Simulation summary

BeZnGe₂N₄ in Pc, monoclinic by DFT-r2SCAN → G 125.6 GPa, E-modulus 310 GPa
Nd3CoP2 in Pnma by DFT-r2SCAN → mass per unit volume 6.86 g/cm3, energy relative to competing phases 104 meV/atom, total density of states (TDOS) at EF 0.39 per eV per atom
Hf3MoN4 in Pm-3m, no spin by DFT-r2SCAN → V/N 11.2 Å³ per atom
V₂GeN in P6₃/mmc, hexagonal, (10-12) surface by DFT-r2SCAN → work function φ 4.04 eV